Calculated properties

Compound, Space group, Case, Functional, θ_D from the mean sound velocity [K], measured
Mn2 Sn1 V1, "Fm-3m, No. 225", -, DFT (PBEsol), 461.4, -
InB2Sb2As, Imm2, -, DFT (PBEsol), 360.6, -
Ca3VO4, Pm-3m, -, CHGNet 0.3.0 (machine-learned potential), 586.8, -
Cu2 Hf1 Hg1 S4, "I-42m, No. 121", -, DFT (PBE), 199.0, -
chromium monotelluride, "Fm-3m, No. 225", -, DFT (PBE), 250.2, -
In5P4As, Cm, -, PET-OMAD-S (machine-learned potential), 277.8, -
Cd5 Mg1 S5 Se1, "P31m, No. 157", -, r2SCAN meta-GGA, 222.4, -
Al2 Co1 Ru1, "P4/mmm, No. 123", -, DFT (PBE), 562.4, -
H2 Li1 Mg1, "P4/mmm, No. 123", at 10 GPa, r2SCAN+D3(BJ), 689.0, -
B4 Th1 V1, "Cmmm, No. 65", -, DFT (PBEsol), 711.5, -
bcc iron, -, started as bcc, MEAM (force field), 484.2, "Debye temperature = 470 K (α (bcc), ferromagnetic)"
Sn3C2Ge, C2221, -, MACE-MPA-0 (machine-learned potential), 292.6, -